Calculated properties

We ran DFT-HSE06 on an O self-interstitial in m-hafnia (charge +1, spin 1/2, about C1 symmetry, nucleus: Hf with 7 O at 2.05 to 2.26 Å, 3.22 Å from the atom with the most spin) (remark: the isotropic part lacks core polarization) and found that its principal ¹⁷⁷Hf hyperfine value (smallest in size) is -4.95 MHz, its principal ¹⁷⁷Hf hyperfine value (middle in size) is -5.86 MHz and its principal ¹⁷⁷Hf hyperfine value (largest in size) is -6.34 MHz.